DFT results

r2SCAN predicts that an extra K atom in amorphous In2O3 (charge +1, mean over cells) (remark: a learned potential made the glass) has a Bader charge of K at the migration saddle point of 0.75 e, a M_tot (migration transition state) of 0 μ_B, a distance from K to its nearest atom at the transition state of migration of 2.37 Å and a distortion energy of the amorphous matrix at the saddle point for migration of 3.26 eV.

harmonic transition-state theory on optB88-vdW//rev-vdW-DF2 predicts that the reaction AlH2(iPr-amd)* → AlH(iPr-amd)* + H* on Al/Ni-terminated NiAl(110) (iPr-amd: N,N'-diisopropylacetamidinate) (remark: the same calculation in rev-vdW-DF2 missed its lab check on barriers) has a 200 °C forward rate constant, log10(k/s⁻¹) of 12.8, a 300 °C forward rate constant, log10(k/s⁻¹) of 12.9, a 400 °C forward rate constant, log10(k/s⁻¹) of 13.0, a log10 kb (s⁻¹ per site, unit coverages) at 300 °C of 11.7 and a log₁₀ of the surface reaction probability per collision from the gas phase at 300 °C of 0.0.

r2SCAN gives cobalt disilicide (CoSi2) in Fm-3m (fluorite-type structure, in compression along [100], other stresses relaxed) a transverse strain along [010] at 12% compressive strain of 4.7 %.

optB88-vdW//rev-vdW-DF2 gives the elementary step *AlH3(N(CH3)3) → *AlH3 + *N(CH3)3 on the Al termination of Al3Ta(110) (remark: this method puts whole depositions too far uphill) a reaction energy with each species adsorbed separately of -0.26 eV.

HSE06 gives Ir on Si's site in α-quartz SiO2 in P3221 (net spin 2 μB at charge -3 and 1 μB at charge -4) (remark: the spin is unsure; an unsure charge correction; such barriers missed their lab check, and real ones can be far lower) an electron capture barrier Eb (classical, CCD, initial charge state q = -3) of 0.10 eV and a Marcus-theory energy barrier to electron capture, initial charge -3 of 0.10 eV.

HSE06 on r2SCAN geometries predicts that the 12 Ga atoms in amorphous In-Ga-Zn oxide (In:Ga:Zn = 4:1:1) (defect-free, quenched sample 2) (remark: such values missed their lab check; a learned potential made the glass) has a site-averaged absolute value of C_Q for ⁷¹Ga (all Ga sites) of 16.8 MHz, a ⁷¹Ga QCC C_Q (mean magnitude over the 7 atoms with oxygen coordination number 4) of 17.8 MHz and a ⁷¹Ga QCC C_Q (mean magnitude over the 5 atoms with oxygen coordination number 5) of 15.3 MHz.

ωB97M-V//PBE0-D3(BJ) predicts that the gas-phase reaction CH3NHCH2CH2N(CH3)CH3 → CH3N(CH3)CH2CH2NCH2 + H2 (remark: not checked against measurements) has a reaction enthalpy at 298 K of 102.6 kJ mol⁻¹.

HSE06 gives Cd(Al) in wurtzite aluminium nitride in P63mc (in its lowest form at each charge) (remark: not checked against measurements) a formation energy relative to the unstrained crystal at -1.5% hydrostatic volume strain, defect charge 0 of 200 meV, a formation energy relative to the unstrained crystal at +1.5% hydrostatic volume strain, defect charge 0 of -196 meV, a ΔE_form (-2% biaxial strain, (001) plane, q = 0) of 491 meV, a ΔE_form (+2% biaxial strain, (001) plane, q = 0) of -489 meV, a strain-induced shift in formation energy for the lowest-energy defect orientation, uniaxial stress along [100], -1% strain, q = 0 of 86 meV and a strain-induced shift in formation energy for the lowest-energy defect orientation, uniaxial stress along [100], +1% strain, q = 0 of -89 meV.

LDA gives w-GaN:B with B at 16.7% of cation sites ((0001) film at -2% biaxial strain, one quasi-random Ga40B8N48 cell, lowest unconstrained path found for polarization reversal in 48 formula units) (remark: not checked against measurements) a barrier height for polarization switching of 123.7 meV per formula unit.

optB88-vdW//rev-vdW-DF2 predicts that cleavage of SiH3CH2CHCH2* into CH2CHCH2* and SiH3* on IrSi(011) terminated by Si (axis convention b < a < c) (remark: the same calculation in rev-vdW-DF2 missed its lab check; it probably has a faster way to split) has a saddle-point energy with respect to the gaseous reactant of 0.23 eV.

HSE06 predicts that an O vacancy near the interface of amorphous HfO2 on amorphous InGa3Zn2O8 (2.5 Å into the amorphous InGa3Zn2O8 from interface 1, at a site bonded to 2 Ga + 1 In) (remark: one site in one model; the glass itself may hold the carrier; includes a wider rearrangement of the stack; a lower structure may be missing; this method missed its lab check) has a (+2/0) charge transition level above the a-InGa3Zn2O8 VBM of 2.78 eV, a conduction band minimum of amorphous InGa3Zn2O8 minus the (+2/0) charge transition level of 0.08 eV, a (+2/0) charge transition level above the a-HfO2 VBM of 2.29 eV and a conduction band minimum of amorphous HfO2 minus the (+2/0) charge transition level of 3.26 eV.

PBE0-D3(BJ) predicts that gaseous [Be(OEt)2]2 has a dipole moment of 0.32 D, an E_HOMO of -7.30 eV, a calculated E_LUMO − E_HOMO of 7.04 eV, a ZPVE of 762.0 kJ mol⁻¹, an absolute entropy at 298 K (standard state) of 584 J/(mol K) and a harmonic frequency of the strongest IR band of 1276 cm^-1.

r2SCAN predicts that Be,O-codoped wurtzite Al0.75Sc0.25N with 2.08% of the cation sites occupied by Be and 2.08% of the anion sites by O (stress-free, one quasi-random Al35Sc12BeN47O cell) has a c-axis longitudinal acoustic velocity with piezoelectric stiffening of 9.34 km/s.

ωB97M-V//ωB97X-D3(BJ) gives the gas-phase dissociation [(CuI)2]⁺ → CuI⁺ + CuI (remark: not checked against measurements; includes a large, rough spin-orbit shift) a D(0 K) of 2.36 eV.

B3LYP-D4/C-PCM predicts that the second transition state in the aqueous cleavage of the Nb-O bond of NbO(OH)2-ONbO(OH)2 (a cluster model of Nb2O5) by F⁻ (3 further explicit waters, etchant at 1 mol/L, a path on which the metal first binds the new group; at this point: Nb-O breaks) has a distance between the central Nb and the leaving O of 3.149 Å and an imaginary-mode frequency νi (magnitude) of 80 cm^-1.

transition-state theory on RPBE//r2SCAN+rVV10 predicts that the etch step (*Si)2(*SiF)Si• + IF5(g) → (*Si)2(*SiF)SiF + IF4(g) (the dangling bond taking F from IF5) on mono-F-terminated Si(100)-(2×1) (one F bonded to each dimer atom) (1.18 nm² cell) (remark: r2SCAN+rVV10 missed its lab check on barriers; semilocal DFT tends to lower or remove radicals' barriers) has a log10 of the rate of passing over the activation barrier in s⁻¹ per available site, gas reactant at 1 Torr, 25 °C of -4.8, a log10 of the rate of passing over the activation barrier in s⁻¹ per available site, gas reactant at 1 Torr, 250 °C of -2.0 and a log10 of the rate of passing over the activation barrier in s⁻¹ per available site, gas reactant at 1 Torr, 600 °C of -0.3.

HSE06 predicts that interstitial H near the interface of Al2O3 on GaN(0001) (2.5 Å into the GaN from interface 1, the Ga face, (0001), of GaN against Al2O3, bonded to 1 N at charge +1, bonded to 2 Ga at charge -1) (remark: one site in one model; this method missed its lab check) has a one third of the trace of the 1H hyperfine tensor A, atom with the most spin, charge state 0 of 1181.0 MHz.

r2SCAN with a full core hole gives an O atom (neighbours Zn at 1.96 Å (which has 4 O), In at 2.08 Å (4 O), In at 2.13 Å (5 O), In at 2.46 Å (5 O); 2.51 Å from the defect) at an O vacancy (charge +2; the missing O was bonded to 1 In, 1 Ga and 1 Zn; nearest metals Ga at 2.0 Å, Zn at 2.1 Å, In at 2.3 Å, Ga at 2.6 Å and Ga at 3.3 Å) in amorphous InGaZnO4 of low density (5.53 g/cm³) (1 eV broadening, energy scale calibrated to ZnO's measured peak) (remark: such values missed their lab check; a learned potential made the glass; includes a lasting rearrangement of the glass) an O K-edge XANES onset energy at σ = 0.25 Mb of 531.33 eV, an O K-edge absorption centroid position in the 528–548 eV window of 538.09 eV, an E_peak (O K-edge XAS, peak 1 of 2) of 535.4 eV and a position of the 2nd of 2 oxygen K-edge absorption peaks of 541.8 eV.

RPBE//rev-vdW-DF2 predicts that *CCCH2CH(O)O → *CCCH2CHO + *O over W(110) (remark: not checked against measurements) has a reaction energy with each species adsorbed separately of -0.71 eV.

r2SCAN+rVV10//rev-vdW-DF2 predicts that the dissociation of adsorbed CCN into adsorbed CN and adsorbed atomic carbon on the Si-terminated (111) surface of C54 TiSi2 (remark: not checked against measurements; the surface itself rearranges) has a reaction energy with each species adsorbed separately of 0.58 eV.

r2SCAN+rVV10 on rescaled rev-vdW-DF2 geometries predicts that one Si atom filling a single Al vacancy 4.3 Å beneath the Al/Rh-terminated (110) facet of RhAl (remark: the same calculation in rev-vdW-DF2 missed its lab check on pure metals) has a substitutional formation energy E_form (Si supplied by solid silicon, Al removed to solid aluminum) of 0.81 eV.

PBE0-D3(BJ)//ωB97X-D3(BJ) predicts that the gas-phase dissociative ionization e⁻ + P(tBu)Cl2 → P(tBu)Cl + Cl⁺ + 2 e⁻ (remark: not checked against measurements) has a thermochemical reaction threshold ΔE(0 K) of 16.43 eV.

optB88-vdW//rev-vdW-DF2 predicts that *CH2CH2OH → *CH2CHOH + *H over Co(0001) (remark: the same calculation in rev-vdW-DF2 missed its lab check) has an ETS − EIS, with the adsorbed reactant as initial state of 0.49 eV.

optB88-vdW//rev-vdW-DF2 gives CH2CHCHCH2 on N/Ti-terminated TiN(100) (remark: the same calculation in rev-vdW-DF2 missed its lab check) an E_ads (negative if bound) of -1.24 eV and a ΔE_form (ref. CH4(g) and H2(g)) of 3.46 eV.